* umangite (Cu3Se2), (100) surface plane, 12.5 Å thick layer: DFT-PBEsol surface energy 1.15 J/m²
* SnGe3Si2N8 (C2): DFT-PBEsol lattice constant a 9.555 Å, lattice constant b 6.878 Å, lattice constant c 6.688 Å